DFT results

## Au₈Zn₂Sn(100) surface [C2/m, No. 12], 14.1-Å-thick slab
GGA-PBEsol results
γ_surf: 1.1 J/m2

## GaAl₅Sb₆ [Pmm2, No. 25], neutral Ga-on-Sb antisite defect (site 1 of 4), 48-atom supercell, referenced to the pure elements
r²SCAN+D3(BJ) results
remark: doubtful
ΔEf: 2.2 eV

## PtTe₂ [P-3m1, No. 164], Pt-site In, substitution level 1/9
LDA results
electronic DOS in a window of about ±0.4 eV centered on the Fermi energy: 0.415 states/eV per atom

## Zn₇S₄Se₃ [Cm, No. 8]
HSE results
calculated maximum gap around the Fermi energy: 2.705 eV
calculated highest occupied to lowest unoccupied eigenvalue gap: 2.705 eV

## CsRbAuP [Ama2]
r²SCAN results
directionally averaged hole effective mass (harmonic mean): 1.407 m_0

## Cd4ZnS5 [Imm2], (100) surface, 8.1 Å film
HSE results
EA: 3.8 eV

## CaRu6P4 [P-6m2]
OFR2 results
electronic DOS in a window of about ±0.4 eV centered on the Fermi energy: 0.584 states/eV per atom

## NiPtO₃(11-20) surface [R-3, No. 148], 10.3-Å-thick slab
SevenNet-l3i5 (machine-learned potential) results
remark: not the ground state
γ_surf: 1.4 J/m2

## tetragonal perovskite KNbO₃, Nb-site Ge, substitution level 1/8
optB88-vdW results
remark: doubtful
cell spin magnetic moment: 0.115 μB
maximum site-projected spin moment: 0.021 μB

## Mg₂Fe₃P [R-3m, No. 166], neutral Fe-site vacancy, simulation box of 24 atoms
HSEsol results
remark: not the ground state; doubtful: the cells may be in different spin or electronic states, so their differences needn't come from the stated change
electronic DOS in a window of about ±0.4 eV centered on the Fermi energy: 0.345 states/eV per atom
spin polarization near the Fermi level: -21.25 %
cell spin magnetic moment: 27.73 μB

## YAgAl [P-6m2]
GGA-PBEsol results
electronic DOS in a window of about ±0.4 eV centered on the Fermi energy: 0.637 states/eV per atom

## CaPt3Cu2 [P6/mmm], neutral Ca-on-Cu antisite, 36-atom cell, from the pure elements
r²SCAN+D3(BJ) results
ΔEf: -0.2 eV